DFT results

Task: estimate the GGA-PBEsol result for Cu1 S2 Sc1 (R-3m, No. 166).
Answer: elastic stiffness constant C44 0.16 GPa

Task: estimate the PET-OMat-S (machine-learned potential) result for Nb4In3 (I4/mmm) (remark: without LO-TO splitting).
Answer: highest-frequency Γ mode without LO–TO splitting 212 cm⁻¹

Q: What does LDA+U give for wolframite-type FeNbO4 (+2% (001) biaxial strain, out-of-plane dimension fixed)?
A: The net magnetic moment μ is 0.83 μB/atom.

Q: What does PET-OMat-S+D3(BJ) (machine-learned potential) give for C3BrN (P21/m)?
A: The mean atomic volume is 19.4 Å³/atom.

Q: What does SOGGA give for Al1 Mg2 Zn1 (P63/mmc, No. 194)?
A: The mean atomic volume is 18.7 Å³/atom.

Task: estimate the GGA-PBEsol result for Pb1 Te2 (I4/mcm, No. 140).
Answer: lattice parameter along the a axis 6.909 Å, length of lattice vector c 8.068 Å, crystal density 7.975 g/cm^3 and mean NN distance 2.977 Å

Q: What does LDA give for Ag1 F5 Mg2 (Cmcm, No. 63) (remark: doubtful)?
A: The hole effective mass mh* harmonically averaged over directions is 3.838 mₑ.

Q: What does r²SCAN give for Al5 As2 N3 (C2, No. 5) (remark: doubtful)?
A: The hole effective mass mh* harmonically averaged over directions is 1.393 mₑ.